Within DD-r2SCAN, Ni on Ti's site in rutile TiO2 [P42/mnm] (net spin 0 μB at charge 0 and 1 μB at charge -1) (remark: the same atoms are lower as another defect; the spin is unsure; a lower electronic state was found; depends on the cell's size; the host also self-traps holes; such barriers missed their lab check, and real ones can be far lower) is found to have a ΔE_b for hole capture, q = -1 (classical, from potential energy curves along the configuration coordinate) of 0.06 eV and a Marcus-theory energy barrier to hole capture, initial charge -1 of 0.06 eV.
gaseous Mg(EtCp)F⁺ (doublet, cation of: (ethylcyclopentadienyl)fluoromagnesium) was studied in ωB97X-D3(BJ), where its shortest Mg–C bond length (central atom to ligand) equals 2.369 Å, its maximum centre-to-ligand Mg–C distance equals 2.486 Å, its Mg–F separation equals 1.732 Å and its EtCp-Mg-F angle equals 166 degrees.